Simulation summary

When orthorhombic CaGeN2 (#29) (gap: HSE06, wavelength: 193, period: 100, width: 30, height: 150) is calculated with an index that was given by hand (remark: with an index that was given by hand), the wire grid polarizer contrast ratio at 193 nm is 49.2 dB, the optical transmission through the wire-grid polarizer (WGP) at 193 nm is 28 %, the Re(ñ) of the film at 193 nm is 2.24 and the film k at 193 nm is 1.14. When tetragonal Cs2CaH4 (#139) is calculated with Meep, on r2SCAN with the gap of HSE06, the wire grid polarizer contrast ratio at 193 nm is 15.8 dB and the optical transmission through the wire-grid polarizer (WGP) at 193 nm is 36 %. We ran an index that was given by hand on orthorhombic DyTaON2 (#33) (gap: HSE06, wavelength: 193, period: 100, width: 30, height: 150) (remark: a lower bound, with an index that was given by hand) and found that its wire grid polarizer contrast ratio at 193 nm is 64.4 dB. We ran Meep, on r2SCAN with the gap of HSE06 on rhombohedral La2SnO2S2 (#166) and found that its wire grid polarizer contrast ratio at 193 nm is 21.2 dB and its optical transmission through the wire-grid polarizer (WGP) at 193 nm is 30 %. When CuRu3O12 (R3c) is calculated with Meep, on r2SCAN+U with the gap of HSE06, the wire grid polarizer contrast ratio at 193 nm is 13.2 dB and the optical transmission through the wire-grid polarizer (WGP) at 193 nm is 27 %. We ran Meep, on r2SCAN+U with the gap of HSE06 on MnTi2O5 (Cmcm) and found that its wire grid polarizer contrast ratio at 193 nm is 47.1 dB and its optical transmission through the wire-grid polarizer (WGP) at 193 nm is 28 %. We ran Meep, on r2SCAN+D4 on trigonal Cd2Te3I2Br2 (#164) (gap: own, wavelength: 193, period: 100, width: 30, height: 150) and found that its wire grid polarizer contrast ratio at 193 nm is 25.1 dB and its optical transmission through the wire-grid polarizer (WGP) at 193 nm is 28 %. We ran Meep, on r2SCAN with the gap of HSE06 on orthorhombic MgIn2SnN4 (#31) (gap: HSE06, wavelength: 193, period: 100, width: 30, height: 150) and found that its wire grid polarizer contrast ratio at 193 nm is 52.0 dB and its optical transmission through the wire-grid polarizer (WGP) at 193 nm is 28 %. We ran Meep, on r2SCAN+U with the gap of HSE06 on orthorhombic Cu2ZnTi2Ta2O12 (#16) and found that its wire grid polarizer contrast ratio at 193 nm is 48.1 dB and its optical transmission through the wire-grid polarizer (WGP) at 193 nm is 28 %. We ran Meep, on r2SCAN with the gap of HSE06 on zircon-type ScVO4 (#141) (gap: HSE06, wavelength: 193, period: 100, width: 30, height: 150) and found that its wire grid polarizer contrast ratio at 193 nm is 35.4 dB and its optical transmission through the wire-grid polarizer (WGP) at 193 nm is 24 %. We ran Meep, on r2SCAN with the gap of HSE06 on trigonal CaAl2C2 (#164) and found that its wire grid polarizer contrast ratio at 193 nm is 35.9 dB and its optical transmission through the wire-grid polarizer (WGP) at 193 nm is 21 %. We ran Meep, on r2SCAN with the gap of HSE06 on monoclinic ScGaNb2O8 (#3) and found that its wire grid polarizer contrast ratio at 193 nm is 37.2 dB and its optical transmission through the wire-grid polarizer (WGP) at 193 nm is 20 %. We ran Meep, on r2SCAN with the gap of HSE06 on cubic CaY2S4 (#227) and found that its wire grid polarizer contrast ratio at 193 nm is 34.4 dB and its optical transmission through the wire-grid polarizer (WGP) at 193 nm is 25 %. We ran an index that was given by hand on orthorhombic GeSb2O5 (#36) (gap: HSE06, wavelength: 193, period: 100, width: 30, height: 150) (remark: with an index that was given by hand) and found that its wire grid polarizer contrast ratio at 193 nm is 52.7 dB, its optical transmission through the wire-grid polarizer (WGP) at 193 nm is 27 %, its Re(ñ) of the film at 193 nm is 2.22 and its film k at 193 nm is 1.19. We ran Meep, on r2SCAN with the gap of HSE06 on SiOSe (P21/c) and found that its wire grid polarizer contrast ratio at 193 nm is 12.2 dB and its optical transmission through the wire-grid polarizer (WGP) at 193 nm is 38 %. We ran Meep, on r2SCAN+U with the gap of HSE06 on orthorhombic NiTi2O5 (#63) and found that its wire grid polarizer contrast ratio at 193 nm is 41.4 dB and its optical transmission through the wire-grid polarizer (WGP) at 193 nm is 29 %. We ran Meep, on r2SCAN with the gap of G0W0 from r2SCAN on trigonal Cd2ZnI6 (#162) (gap: G0W0, wavelength: 193, period: 100, width: 30, height: 150) and found that its wire grid polarizer contrast ratio at 193 nm is 25.2 dB and its optical transmission through the wire-grid polarizer (WGP) at 193 nm is 31 %. When trigonal ordered Ba2GaTa0.125Nb0.875O6 (#156) is calculated with Meep, on r2SCAN with the gap of HSE06, the wire grid polarizer contrast ratio at 193 nm is 40.6 dB and the optical transmission through the wire-grid polarizer (WGP) at 193 nm is 28 %. We ran Meep, on r2SCAN with the gap of HSE06 on trigonal Nd2Cd6S9 (#162) and found that its wire grid polarizer contrast ratio at 193 nm is 39.1 dB and its optical transmission through the wire-grid polarizer (WGP) at 193 nm is 26 %. We ran Meep, on r2SCAN with the gap of HSE06 on Ga3Al7Se15 (Cm) (gap: HSE06, wavelength: 193, period: 100, width: 30, height: 150) and found that its wire grid polarizer contrast ratio at 193 nm is 38.6 dB and its optical transmission through the wire-grid polarizer (WGP) at 193 nm is 27 %. When monoclinic SrLaRhTiO6 (#4) (gap: HSE06, wavelength: 193, period: 100, width: 30, height: 150) is calculated with Meep, on r2SCAN with the gap of HSE06, the wire grid polarizer contrast ratio at 193 nm is 36.3 dB and the optical transmission through the wire-grid polarizer (WGP) at 193 nm is 23 %. We ran Meep, on r2SCAN with the gap of HSE06 on tetragonal GaNbO4 (#109) and found that its wire grid polarizer contrast ratio at 193 nm is 32.8 dB and its optical transmission through the wire-grid polarizer (WGP) at 193 nm is 26 %. We ran Meep, on r2SCAN with the gap of HSE06 on monoclinic CsCaInS3 (#15) and found that its wire grid polarizer contrast ratio at 193 nm is 36.1 dB and its optical transmission through the wire-grid polarizer (WGP) at 193 nm is 26 %. We ran Meep, on r2SCAN with the gap of VASP's r2SCAN on KNaGdScS4 (P2/m) (gap: own, wavelength: 193, period: 100, width: 30, height: 150) and found that its wire grid polarizer contrast ratio at 193 nm is 32.8 dB and its optical transmission through the wire-grid polarizer (WGP) at 193 nm is 28 %.